Computed values

* Zr₃TiIn₂C₂ (zirconium titanium indium carbide) (space group No. 156): GGA-PBEsol heat of formation -0.76 eV per atom
* Fe₄Pt₃Ag₂ intermetallic (space group No. 12): BEEF-vdW (remark: doubtful: it includes the strain energy of another functional's geometry) heat of formation 0.08 eV per atom
* VCu2 (space group Cmcm): MACE-MPA-0 (machine-learned potential) heat of formation 0.14 eV per atom
* Ge₂PtSe₂Te₂ (space group No. 12): rev-vdW-DF2 heat of formation -0.25 eV per atom
* SrNiSe₃ (strontium nickel selenide) (space group No. 186): MS2 (remark: doubtful: it includes the strain energy of another functional's geometry) heat of formation -0.86 eV per atom
* CaHfSiO₅ (space group No. 15): GGA-PBEsol heat of formation -3.32 eV per atom
* La₃CuGeS₇ (space group No. 173): GGA-PBEsol heat of formation -1.62 eV per atom
* TiTcPtAl intermetallic (space group No. 216): PET-OMat-S (machine-learned potential) heat of formation -0.83 eV per atom